| formula | space group | case | method | remark | result |
|---|---|---|---|---|---|
| BaWO4 | I41/a | at 6 GPa | PBE | - | calculated band gap 4.7 eV |
| PbZnSe2 | P-6m2 | at 2 GPa | LDA | - | volume 27 Å³ per atom |
| Ni$_2$Pd$_2$GeSi$_3$ | Pm | ε$_{biax}$ = +0.75% in the (001) plane | PBEsol | - | lattice constant a 5.449 Å; lattice constant b 3.432 Å; lattice constant c 5.837 Å; density 7.410 g/cm³; mean distance to the nearest neighbour 2.349 Å; shortest distance from Ge to its first shell of neighbours 2.333 Å |
| Ga$_2$BAs$_3$ | P3m1 | ε$_{biax}$ = -1% in the (0001) plane | PBE | - | lowest optical phonon at the zone centre (negative if imaginary) 55.22 cm⁻¹ |
| W3Pt | Pm-3m | - | LDA | - | volume 15 Å³ per atom |
| D022 Pd$_3$V | - | under biaxial strain of +2.4% in the (001) plane, other dimensions fixed | PBEsol | doubtful | energy relative to the unstrained cell 22.07 meV/atom |
| InAlN2 | P3m1 | - | PET-OMat-S (machine-learned potential) | - | volume 13 Å³ per atom |
| GaIn$_6$P$_7$ | R3m | - | PBE | - | hole mass (harmonic mean over directions) 0.140 m_e |
| Sn3SiO8 | C2/m | -0.5% biaxial strain in the (001) plane | r2SCAN | - | calculated smallest direct gap 2.184 eV |
| hexagonal iron monoselenide | P6$_3$/mmc | under biaxial strain of +1.5% in the (0001) plane, other dimensions fixed | LDA | - | magnetic moment 1.2 μB per atom |
| VPbS$_3$ | P6$_3$/mmc | - | PBE | - | magnetic moment 0.1 μB per atom |
| rutile hafnium(IV) oxide | - | under biaxial strain of +1.6% in the (001) plane, other dimensions fixed | CHGNet 0.3.0 (machine-learned potential) | - | energy relative to the unstrained cell 8.872 meV/atom; mean in-plane stress, positive in tension 6.616 GPa |